ZrCp(NMe2)3 adsorbed on α-quartz SiO2(0001) with 9.7 geminal silanols per nm², coverage 0.70 per nm², intact by ωB97M-V//r2SCAN+rVV10 (remark: the same calculation in r2SCAN+rVV10 missed its lab check) → adsorbate binding energy Eb (more negative = stronger binding) -0.87 eV
MeOH adsorbed on bare RuO2(110), coverage 0.85 per nm², intact by rev-vdW-DF2 (remark: the same calculation in r2SCAN+rVV10 missed its lab check) → adsorbate binding energy Eb (more negative = stronger binding) -1.57 eV
SiCl4 adsorbed on bare Cu(100), coverage 0.99 per nm², intact by RPA@PBEsol//r2SCAN+rVV10 (remark: not checked against measurements; at best metastable, as a reacted form is lower in r2SCAN+rVV10) → adsorbate binding energy Eb (more negative = stronger binding) -0.31 eV
C2H6 on Si-terminated CoSi2(111) by RPBE//rev-vdW-DF2 (remark: the same calculation in rev-vdW-DF2 missed its lab check) → adsorption energy ΔE_ads (exothermic negative) 0.10 eV, E_f (vs. CH4(g), H2(g)) 0.93 eV
ZnEt2 adsorbed on bare β-Ga2O3(010), coverage 0.73 per nm², intact by ωB97M-V//r2SCAN+rVV10 (remark: not checked against measurements; the surface is metastable, as it has a lower form; at best metastable, as a reacted form is lower in r2SCAN+rVV10) → adsorbate binding energy Eb (more negative = stronger binding) -2.37 eV
H2S adsorbed on amorphous Al2O3 with 7.2 F per nm², coverage 0.90 per nm², intact by RPBE-D3//r2SCAN+rVV10 (remark: not checked against measurements; one small patch, and a learned potential made the glass; the surface is metastable, as it has a lower form; a bond of the surface opens) → adsorbate binding energy Eb (more negative = stronger binding) -0.89 eV
AlMe2Cl adsorbed on bare hexagonal La2O3(0001), coverage 0.83 per nm², intact by rev-vdW-DF2//r2SCAN+rVV10 (remark: not checked against measurements; counts from the monomer, though the vapour can be largely dimers) → adsorbate binding energy Eb (more negative = stronger binding) -2.46 eV
HfCl4 on Cl-terminated Si(111), all top-layer Si dangling bonds capped by Cl, coverage 0.87 per nm², intact by HSE06-D3//r2SCAN+rVV10 (remark: not checked against measurements) → adsorbate binding energy Eb (more negative = stronger binding) -0.45 eV
SiH3CH2CHCH2 on the Ni/Si-terminated (111) surface of NiSi by r2SCAN+rVV10//rev-vdW-DF2 (remark: the same calculation in rev-vdW-DF2 missed its lab check; some starts fell apart, so it may be short-lived) → adsorption energy ΔE_ads (exothermic negative) -1.96 eV, E_form (ref. CH4(g), SiH4(g), H2(g)) 1.44 eV
H2S adsorbed on fluorinated MgO(111), with 13.1 bridging F per nm², coverage 1.09 per nm², intact by ωB97M-V//r2SCAN+rVV10 (remark: not checked against measurements) → adsorbate binding energy Eb (more negative = stronger binding) -0.14 eV
CH3CH2CHCH2 on Ir(211) by rev-vdW-DF2 (remark: this method missed its lab check) → adsorption energy ΔE_ads (exothermic negative) -2.12 eV, E_f (vs. CH4(g), H2(g)) 1.34 eV
InMe3 adsorbed on fluorinated bixbyite Y2O3(111), with 3.1 bridging F per nm², coverage 0.52 per nm², intact by ωB97M-V//r2SCAN+rVV10 (remark: not checked against measurements) → adsorbate binding energy Eb (more negative = stronger binding) -1.78 eV
Cu(acac)2 adsorbed on Al-terminated θ-CuAl2(001) precovered with 5.5 CH3 per nm², 1.83 nm² cell, acac: acetylacetonate by r2SCAN+rVV10//rev-vdW-DF2 (remark: the same calculation in rev-vdW-DF2 missed its lab check on clean surfaces; a bond is so stretched that an adsorbate may be little more than its pieces; the layer rearranges into a higher form than its reference, and a lower one may exist) → adsorption energy ΔE_ads (exothermic negative) -3.71 eV
aniline adsorbed on hydroxylated monoclinic HfO2(-111), with 2.3 terminal OH, 2.3 bridging OH and 2.3 H2O per nm², coverage 0.76 per nm², intact by RPBE-D3//r2SCAN+rVV10 (remark: not checked against measurements) → adsorbate binding energy Eb (more negative = stronger binding) -1.15 eV
aniline adsorbed on fluorinated anatase TiO2(101), with 5.2 terminal F and 5.2 bridging F per nm², coverage 0.86 per nm², intact by r2SCAN+rVV10 (remark: not checked against measurements; the gap nearly closes, so it's sensitive to the cell and method) → adsorbate binding energy Eb (more negative = stronger binding) -0.97 eV
SiMe3(NMe2) adsorbed on bare β-Si3N4(0001), coverage 0.67 per nm², intact by ωB97M-V//r2SCAN+rVV10 (remark: not checked against measurements; the surface is metastable, as it has a lower form; at best metastable, as a reacted form is lower in r2SCAN+rVV10) → adsorbate binding energy Eb (more negative = stronger binding) -2.62 eV